First-principles data

Crystal  Symmetry  Case  Functional  Remark  Result
OsInGa2  P42/mnm  -  r²SCAN  -  volume 19 Å³ per atom
SrMgSi  Pnma, No. 62  -  LAK  -  volume 25 Å³ per atom
MgBe4O5  I-4, No. 82  -  r²SCAN  -  density 3.03 g/cm³; energy above competing phases 98 meV/atom; cohesive energy 5.99 eV/atom
TaNiB  Cmcm, No. 63  -  r²SCAN  -  volume 11 Å³ per atom
Sr3ZnCoO6  R-3c, No. 167  -  r²SCAN  -  density 5.68 g/cm³; energy above competing phases -23 meV/atom; cohesive energy 4.94 eV/atom
Mo3NiC4  Immm, No. 71  -  r²SCAN  -  energy of formation 0.3 eV per atom
Ba2ZnAlSi2  P-6m2, No. 187  -  r²SCAN  -  energy of formation -0.5 eV per atom
β-NaFeO2-type lithium indium disulfide  -  -  r²SCAN  -  energy given off on taking up O2 4.57 eV per molecule; mass that the first step takes up as O2 13.8 %
EuMg2  P6_3/mmc, No. 194  -  GGA-PBE  -  largest atomic moment 6.94 μB; magnetisation 0.00 T; size of the spin polarisation at Fermi level 0.0 %; lead of parallel spins over the best other order -1 meV per magnetic atom
TaNF  I4/m, No. 87  -  r²SCAN  -  density 8.78 g/cm³; energy above competing phases 205 meV/atom; cohesive energy 6.52 eV/atom; states at Fermi level 0.13 per eV per atom
Ca6BiO8  Fm-3m  -  r²SCAN  -  density 4.29 g/cm³; energy above competing phases 49 meV/atom; cohesive energy 5.27 eV/atom; states at Fermi level 0.21 per eV per atom
Mn2VF6  C2/m, No. 12  -  r²SCAN  -  net moment 0.2 μB per atom
Na2MgGe5  I-42d  -  HSE  -  computed band gap 1.0 eV
ordered MnSe0.5S0.5  Pmc2_1, No. 26  -  HSE  -  computed band gap 3.5 eV
Ag2MnTe2  Ibam  -  r2SCAN+rVV10  -  net moment 0.0 μB per atom
Ba4BiAsO  I4mm  -  r²SCAN  -  density 5.64 g/cm³; energy above competing phases -7 meV/atom; cohesive energy 4.05 eV/atom
Ba2PdPt2B2  C2/m, No. 12  -  r²SCAN  -  energy of formation -0.6 eV per atom
ordered Cs0.5Rb1.5S  Pmc2_1, No. 26  -  an optimally tuned hybrid (PBE-based)  -  tuned share of exact exchange at short range 34.8 %; spread of the Wannier function that it's tuned on 2.77 Å²
holmium oxide bromide  P4/nmm, No. 129  -  GGA-PBE  4f moments left out  net moment 0.0 μB per atom
(H3O)Na2(HF)(HF2)2F  C2/m, No. 12  orbitals: F H Na O  r2SCAN+rVV10  -  share of O p at the bottom of a free layer's empty states 0.0 %
EuMoN2  P63/mmc  -  GGA-PBE  -  volume 12 Å³ per atom
CsLaS2  R-3m, No. 166  -  r2SCAN+rVV10  -  volume 32 Å³ per atom
TiGa2  I4_1/amd, No. 141  -  r²SCAN  -  net moment 0.0 μB per atom
magnesium metaborate  P-1, No. 2  -  r2SCAN+rVV10  -  density 2.71 g/cm³; cohesive energy 6.41 eV/atom
Zr2CH  P3m1, No. 156  -  GGA-PBE  -  volume 13 Å³ per atom
ordered KGe0.5Si0.5  C2/c, No. 15  -  HSE  -  computed least direct gap 1.70 eV
EuCrO2  P4/mmm, No. 123  -  HSE  -  computed least direct gap 0.12 eV; density 7.26 g/cm³
TiCrB8  Pmmm  -  r²SCAN  -  net moment 0.0 μB per atom
ordered Mg0.5Cd0.5Se0.25S0.75  R-3m, No. 166  -  r2SCAN+rVV10  -  volume 19 Å³ per atom
LuOs2  Fd-3m  -  r²SCAN  -  energy of formation -0.3 eV per atom
ScBO3  R32  -  r²SCAN  -  shear modulus 55 GPa; Young's modulus 149 GPa
Cu3AsS3  R3c, No. 161  -  r²SCAN  -  net moment 0.0 μB per atom